## SrCu2Sb2 in P4/nmm, tetragonal, point defect Va_Sr^0, supercell size: 30 atoms
DFT-PBEsol results
DOS within ~0.4 eV of EF: 0.335 states/eV per atom

## TiAl in P-3m1, Nb substituting for Ti, 1 in 18
DFT (r2SCAN) results
DOS within ~0.4 eV of EF: 0.746 states/eV per atom

## GdScSi2 in Amm2, orthorhombic, point defect Va_Si^0 (site 2 of 2), supercell size: 28 atoms
DFT (r2SCAN) results
DOS within ~0.4 eV of EF: 0.565 states/eV per atom
spin polarization near EF: -1.38 %
net magnetic moment of the simulation cell (spin only): 53.47 Bohr magnetons
largest local magnetic moment (spin contribution): 7.182 Bohr magnetons

## WTaS4 in P-6m2, hexagonal, point defect Va_W^0, supercell size: 24 atoms
DFT (LDA) results
DOS within ~0.4 eV of EF: 0.649 states/eV per atom

## A15 V3Co
DFT-PBE results
DOS within ~0.4 eV of EF: 0.980 states/eV per atom

## A15 Ti3Ir
rev-vdW-DF2 results
remark: doubtful: the average over energy may be far from the value at the Fermi level itself, and can even change the other way
DOS within ~0.4 eV of EF: 1.316 states/eV per atom

## CaF2-type cobalt disilicide, point defect Si_i^0, supercell size: 48 atoms
DFT (LDA) results
DOS within ~0.4 eV of EF: 0.260 states/eV per atom

## SnWS2Se2, 2D form
optB86b-vdW results
remark: doubtful
DOS within ~0.4 eV of EF: 0.350 states/eV per atom

## AlB3P2Sb2 in Cmm2, neutral P vacancy, 32-atom cell
DFT-PBEsol results
DOS within ~0.4 eV of EF: 0.151 states/eV per atom

## SrPt2 in Fd-3m, cubic, point defect La_Sr, 1-in-8 replacement
DFT-PBE results
DOS within ~0.4 eV of EF: 0.596 states/eV per atom

## SnGe4Si in P3m1, trigonal, point defect In_Sn, 1-in-4 replacement
DFT-PBE results
DOS within ~0.4 eV of EF: 0.100 states/eV per atom

## WSnTe4 in Imma, orthorhombic
DFT (LDA) results
DOS within ~0.4 eV of EF: 0.573 states/eV per atom